DFT results

r²SCAN on HSE06 geometries predicts that Ca on Ga's site next to Si on Ga's site in wurtzite GaN (P63mc) (charge +1, spin 1/2, about C1 symmetry, nucleus: Ga with 4 N at 1.93 to 1.96 Å, 1.96 Å from the atom with the most spin) (remark: the isotropic part lacks core polarization; in a test radical the isotropic part was over 25% off the all-electron value) has an isotropic ⁶⁹Ga hyperfine coupling a of -93.3 MHz and an axial ⁶⁹Ga hyperfine coupling b (A∥ = a + 2b) of 2.33 MHz.